Q: What does r2SCAN ΔSCF on r2SCAN+rVV10 geometries give for a Nb atom (in Cl3Nb; bonded to 3 Cl, and to 2 Ru and 2 Al of the surface) of reacted NbCl5 (split into Cl3Nb (on Al and Ru) and 2 × Cl (on Al and Ru)) on bare, unpassivated (110) RuAl (adsorption density 1.00 nm⁻²) (remark: not checked against measurements; other products may be lower; less sure for a transition metal in a compound)?
A: The niobium 3d5/2 core-electron binding energy shift (ΔCEBE) from Nb bonded to 5 Cl in gaseous NbCl5, after addition of the work function of the surface without adsorbate is -5.44 eV, the Nb 3d5/2 binding-energy shift excluding final-state relaxation, with the pre-adsorption surface work function added (reference: Nb bonded to 5 Cl in gas-phase NbCl5) is -2.38 eV and the screening contribution to the Nb 3d5/2 binding energy shift with respect to Nb bound to 5 Cl in gaseous NbCl5, with the work function of the adsorbate-free surface added is -3.06 eV.

Task: estimate the HSE06 result for B on Si's site next to interstitial Mn in diamond cubic Si (Fd-3m) (charge +1, spin 5/2, about C3v symmetry, nucleus: B with 4 Si at 2.09 to 2.18 Å and 1 Mn at 2.21 Å, part of the defect, 2.21 Å from the atom with the most spin).
Answer: ¹¹B quadrupolar coupling constant C_Q -0.71 MHz, η 0.00, site spin magnetisation (Voronoi-cell integration) 0.054 electrons, integrated s spin density inside the atomic PAW sphere -0.005 electrons and N_p↑ − N_p↓ in the atom's PAW sphere 0.017 electrons

Task: estimate the transition-state theory on r2SCAN+rVV10 result for the etch step CCl4(g) → CCl3 (near the surface, with no covalent bond to it) + Cl (on 1 Co and 1 Si) (CCl4 breaking its C-Cl bond) on pristine Si–Co–Si-terminated (111) surface of CoSi2 (surface unit cell of 1.10 nm²) (remark: not checked against measurements; the path was followed in a higher electronic state).
Answer: log10 of the gas-surface reaction rate per open site in s⁻¹ at 1 Torr and 250 °C, gas phase as the initial state 4.0, log10 of the gas-surface reaction rate per open site in s⁻¹ at 1 Torr and 600 °C, gas phase as the initial state 3.4, base-10 logarithm of the forward rate constant in s⁻¹ at 25 °C, with the adsorbed state as the initial state 10.2, base-10 logarithm of the forward rate constant in s⁻¹ at 250 °C, with the adsorbed state as the initial state 11.1 and base-10 logarithm of the forward rate constant in s⁻¹ at 600 °C, with the adsorbed state as the initial state 11.6

Q: What does r2SCAN+rVV10 give for the reaction O-H* + SiMe3(NMe2) → O-SiMe3* + HNMe2 (first ligand exchange) on TiN(111), with a full layer of O in the places of the next N, and H on one O in three (surface cell area 0.93 nm²) (remark: the saddle covers only a later part of the step)?
A: The d(H–N) at the TS (bond formed) is 1.02 Å, the d(Si–O) at the TS (bond formed) is 1.97 Å, the d(O–H) at the TS (bond cleaved) is 1.79 Å, the d(Si–N) at the TS (bond cleaved) is 2.07 Å and the lower bound on ν‡ (imaginary mode, absolute value) is 78 cm-1.